First-principles data

CuNaSe (Cmcm), under an applied pressure of 4 GPa | r²SCAN+D3(BJ)-ATM | lowest optical phonon at the zone centre (negative if imaginary) 54.17 cm⁻¹ | mean electronic relative permittivity 6.462 | long-wavelength refractive index (mean over directions) 2.542